Calculated properties

When Pb4GeS5 [No. 1] (non-spin-polarized) is calculated with DFT-r2SCAN, the density is 6.71 g/cm^3 and the E_coh per atom is 3.54 eV atom⁻¹.